{"formula": "cubic Ba2 O6 Pb1 Sn1", "sg": "Fm-3m, #225", "xc": "HSE06", "remark": "doubtful", "harmonic mean of the directional hole effective masses [m_e]": 0.557}